With BLYP, we obtain for ordered Ti0.25Hf0.25Zr0.5 (space group Cmmm, No. 65) (remark: doubtful: it includes the strain energy of another functional's geometry) an energy of formation of 0.1 eV/atom.

Calculations on KLiSn2Br6 (space group R3) with mTASK yield a mean electron mass of 0.96 m_e.

With r²SCAN, we obtain for CsAuZnTe2 (space group Cmme) an energy of formation of -0.7 eV/atom.

Calculations on AuTi2 (space group I4/mmm, No. 139) with GGA-PBEsol yield a bulk modulus of 150 GPa.